Within PBEsol, monoclinic CaNbVO6 (Cm, monoclinic) (shear strain of +1.5% between the [010] and [100] directions) (remark: doubtful) is found to have a direction-averaged hole mass m_h (harmonic mean) of 3.571 m₀.

Al2Si2O7 (Fd-3m) was studied in LDA, where its direction-averaged hole mass m_h (harmonic mean) equals 1.400 m₀.